{"compound": "argutite (GeO2)", "system": "Hg incorporated on the Ge sublattice, charge-state-specific ground-state geometry", "method": "HSE06", "remark": "the supercell may bias an open shell's anisotropy; not checked against measurements", "transition level above the valence band top at a hydrostatic volume change of -1.5% (-1/-2) [eV]": 2.514, "transition level above the valence band top at a hydrostatic volume change of +1.5% (-1/-2) [eV]": 2.379, "transition level above the valence band top at +2% biaxial strain in the (001) plane (-1/-2) [eV]": 2.432, "transition level above the valence band top at -1% strain under uniaxial stress along [100] (-1/-2) [eV]": 2.454, "transition level above the valence band top at +1% strain under uniaxial stress along [100] (-1/-2) [eV]": 2.448}
{"compound": "hafnon (HfSiO4)", "system": "vanadium incorporated on the Hf sublattice, charge-state-specific ground-state geometry", "method": "HSE06", "remark": "the supercell may bias an open shell's anisotropy; not checked against measurements", "transition level above the valence band top at a hydrostatic volume change of -1.5% (0/-1) [eV]": 2.653, "transition level above the valence band top at a hydrostatic volume change of +1.5% (0/-1) [eV]": 2.408, "transition level above the valence band top at -2% biaxial strain in the (001) plane (0/-1) [eV]": 2.667, "transition level above the valence band top at +2% biaxial strain in the (001) plane (0/-1) [eV]": 2.404, "transition level above the valence band top at -1% strain under uniaxial stress along [100] in the most favourable orientation (0/-1) [eV]": 2.538, "transition level above the valence band top at +1% strain under uniaxial stress along [100] in the most favourable orientation (0/-1) [eV]": 2.480}
{"compound": "hexagonal GaN", "system": "Mn incorporated on the Ga sublattice next to the N self-interstitial, charge-state-specific ground-state geometry", "method": "HSE06", "remark": "not checked against measurements", "transition level above the valence band top at a hydrostatic volume change of -1.5% (0/-1) [eV]": 2.368, "transition level above the valence band top at a hydrostatic volume change of +1.5% (0/-1) [eV]": 2.387, "transition level above the valence band top at -2% biaxial strain in the (001) plane (0/-1) [eV]": 2.276, "transition level above the valence band top at +2% biaxial strain in the (001) plane (0/-1) [eV]": 2.366, "transition level above the valence band top at -1% strain under uniaxial stress along [100] in the most favourable orientation (0/-1) [eV]": 2.385, "transition level above the valence band top at +1% strain under uniaxial stress along [100] in the most favourable orientation (0/-1) [eV]": 2.374}
{"compound": "4H-SiC", "space_group": "No. 186", "system": "F incorporated on the C sublattice next to Ti incorporated on the Si sublattice, charge-state-specific ground-state geometry", "method": "HSE06", "remark": "not checked against measurements", "transition level above the valence band top at a hydrostatic volume change of -1.5% (+3/+1) [eV]": 1.027, "transition level above the valence band top at a hydrostatic volume change of +1.5% (+3/+1) [eV]": 1.042, "transition level above the valence band top at -2% biaxial strain in the (001) plane (+3/+1) [eV]": 0.879, "transition level above the valence band top at +2% biaxial strain in the (001) plane (+3/+1) [eV]": 1.020, "transition level above the valence band top at -1% strain under uniaxial stress along [100] in the most favourable orientation (+3/+1) [eV]": 0.946, "transition level above the valence band top at +1% strain under uniaxial stress along [100] in the most favourable orientation (+3/+1) [eV]": 1.010}
{"compound": "diamond cubic Si", "system": "substitutional B atom next to a substitutional Se atom, charge-state-specific ground-state geometry", "method": "HSE06", "transition level above the valence band top at a hydrostatic volume change of -1.5% (+1/0) [eV]": 0.850, "transition level above the valence band top at a hydrostatic volume change of +1.5% (+1/0) [eV]": 0.865, "transition level above the valence band top at -2% biaxial strain in the (001) plane in the most favourable orientation (+1/0) [eV]": 0.729, "transition level above the valence band top at +2% biaxial strain in the (001) plane in the most favourable orientation (+1/0) [eV]": 0.687, "transition level above the valence band top at -1% strain under uniaxial stress along [110] in the most favourable orientation (+1/0) [eV]": 0.777, "transition level above the valence band top at +1% strain under uniaxial stress along [110] in the most favourable orientation (+1/0) [eV]": 0.817}
{"compound": "α-Al2O3", "system": "Ga incorporated on the Al sublattice next to an O monovacancy, charge-state-specific ground-state geometry", "method": "HSE06", "remark": "the supercell may bias an open shell's anisotropy; not checked against measurements", "transition level above the valence band top at a hydrostatic volume change of -1.5% (0/-1) [eV]": 7.313, "transition level above the valence band top at a hydrostatic volume change of +1.5% (0/-1) [eV]": 7.076, "transition level above the valence band top at -2% biaxial strain in the (001) plane (0/-1) [eV]": 7.169, "transition level above the valence band top at +2% biaxial strain in the (001) plane (0/-1) [eV]": 6.839, "transition level above the valence band top at -1% strain under uniaxial stress along [100] in the most favourable orientation (0/-1) [eV]": 7.164, "transition level above the valence band top at +1% strain under uniaxial stress along [100] in the most favourable orientation (0/-1) [eV]": 7.132}
{"compound": "zinc-blende GaAs", "space_group": "No. 216", "system": "Cu incorporated on the Ga sublattice next to N incorporated on the As sublattice, charge-state-specific ground-state geometry", "method": "HSE06", "transition level above the valence band top at a hydrostatic volume change of -1.5% (-1/-2) [eV]": 0.471, "transition level above the valence band top at a hydrostatic volume change of +1.5% (-1/-2) [eV]": 0.457, "transition level above the valence band top at -2% biaxial strain in the (001) plane in the most favourable orientation (-1/-2) [eV]": 0.457, "transition level above the valence band top at +2% biaxial strain in the (001) plane in the most favourable orientation (-1/-2) [eV]": 0.372, "transition level above the valence band top at -1% strain under uniaxial stress along [110] in the most favourable orientation (-1/-2) [eV]": 0.454, "transition level above the valence band top at +1% strain under uniaxial stress along [110] in the most favourable orientation (-1/-2) [eV]": 0.444}
{"compound": "α-quartz SiO2", "system": "Mg incorporated on the Si sublattice next to Li in an interstitial position, charge-state-specific ground-state geometry", "method": "HSE06", "remark": "the spin is unsure; the supercell may bias an open shell's anisotropy; not checked against measurements", "transition level above the valence band top at a hydrostatic volume change of -1.5% (+1/0) [eV]": 1.134, "transition level above the valence band top at a hydrostatic volume change of +1.5% (+1/0) [eV]": 1.103, "transition level above the valence band top at -2% biaxial strain in the (001) plane (+1/0) [eV]": 1.179, "transition level above the valence band top at +2% biaxial strain in the (001) plane (+1/0) [eV]": 1.046, "transition level above the valence band top at -1% strain under uniaxial stress along [100] in the most favourable orientation (+1/0) [eV]": 1.130, "transition level above the valence band top at +1% strain under uniaxial stress along [100] in the most favourable orientation (+1/0) [eV]": 1.091}
{"compound": "hexagonal La2O3", "space_group": "P-3m1", "system": "Y on La's site next to Y on La's site, in its lowest form at each charge", "method": "HSE06", "remark": "the supercell may bias an open shell's anisotropy; its two charges lie on unlike sites or axes; not checked against measurements", "transition level above the valence band top at a hydrostatic volume change of -1.5% (+1/0) [eV]": 0.515, "transition level above the valence band top at a hydrostatic volume change of +1.5% (+1/0) [eV]": 0.602, "transition level above the valence band top at -2% biaxial strain in the (001) plane (+1/0) [eV]": 0.424, "transition level above the valence band top at +2% biaxial strain in the (001) plane (+1/0) [eV]": 0.575, "transition level above the valence band top at -1% strain under uniaxial stress along [100] in the most favourable orientation (+1/0) [eV]": 0.508, "transition level above the valence band top at +1% strain under uniaxial stress along [100] in the most favourable orientation (+1/0) [eV]": 0.551}
{"compound": "monoclinic HfO2", "space_group": "No. 14", "system": "Nb incorporated on the Hf sublattice next to Sr incorporated on the Hf sublattice, charge-state-specific ground-state geometry", "method": "HSE06", "remark": "the pair may not be bound; the supercell may bias an open shell's anisotropy; not checked against measurements", "transition level above the valence band top at a hydrostatic volume change of -1.5% (-2/-3) [eV]": 5.169, "transition level above the valence band top at a hydrostatic volume change of +1.5% (-2/-3) [eV]": 4.973, "transition level above the valence band top at -2% biaxial strain in the (001) plane (-2/-3) [eV]": 5.223, "transition level above the valence band top at +2% biaxial strain in the (001) plane (-2/-3) [eV]": 4.901, "transition level above the valence band top at -1% strain under uniaxial stress along [100] (-2/-3) [eV]": 5.121, "transition level above the valence band top at +1% strain under uniaxial stress along [100] (-2/-3) [eV]": 5.004}
{"compound": "rhombohedral LaAlO3", "space_group": "R-3c", "system": "Ca on La's site next to N on O's site, in its lowest form at each charge", "method": "HSE06", "remark": "rough, as the host's stress is far from linear; the supercell may bias an open shell's anisotropy; depends on the cell's size; its two charges lie on unlike sites or axes; not checked against measurements", "transition level above the valence band top at a hydrostatic volume change of -1.5% (+4/+3) [eV]": 0.507, "transition level above the valence band top at a hydrostatic volume change of +1.5% (+4/+3) [eV]": 0.638}
{"compound": "β-Si3N4", "space_group": "P63/m", "system": "Ti on Si's site next to a vacancy of N, in its lowest form at each charge", "method": "HSE06", "remark": "the supercell may bias an open shell's anisotropy; not checked against measurements", "transition level above the valence band top at a hydrostatic volume change of -1.5% (+1/0) [eV]": 1.886, "transition level above the valence band top at a hydrostatic volume change of +1.5% (+1/0) [eV]": 1.851, "transition level above the valence band top at -2% biaxial strain in the (001) plane (+1/0) [eV]": 1.892, "transition level above the valence band top at +2% biaxial strain in the (001) plane (+1/0) [eV]": 1.872, "transition level above the valence band top at -1% strain under uniaxial stress along [100] in the most favourable orientation (+1/0) [eV]": 1.903, "transition level above the valence band top at +1% strain under uniaxial stress along [100] in the most favourable orientation (+1/0) [eV]": 1.904}